Formula, Space group, System, Theory, Result
SnSeTe, P-3m1, ε_biax = -3% in the (0001) plane, rVV10, lattice constant a 4.119 Å; lattice constant c 12.07 Å; density 6.092 g/cm³; mean distance to the nearest neighbour 2.935 Å; shortest distance from Se to its first shell of neighbours 2.858 Å; longest distance from Se to its first shell of neighbours 3.525 Å
ordered SnS0.25Se0.25Te0.5, R3m, ε_biax = +2.4% in the (11-20) plane, r²SCAN, lattice constant a 4.397 Å; lattice constant c 44.58 Å; density 5.721 g/cm³; strain normal to the (11-20) plane -1.372 %